Computed values

formula, case, theory, remark, log_10 of the elementary rate constant k in s⁻¹ for passage over the barrier at T = 100 °C, log_10 of the elementary rate constant k in s⁻¹ for passage over the barrier at T = 200 °C, log_10 of the elementary rate constant k in s⁻¹ for passage over the barrier at T = 300 °C, log_10 of the elementary rate constant k in s⁻¹ for passage over the barrier at T = 400 °C
amorphous SiO2 with 4.1 OH per nm², "reaction O-H* + O-GeBr3* → (O)2GeBr2* + HBr (later ligand exchange; following O-H* + GeBr4 → O-GeBr3* + HBr; the grafted Ge is bonded to one O of the surface), 1.45 nm² cell", transition-state theory on HSE06-D3(BJ)//r2SCAN+rVV10 with a ωB97M-V cluster correction, r2SCAN+rVV10 missed its lab check on barriers; one patch of a glass that a learned potential made, -5.3, -1.7, 0.7, 2.3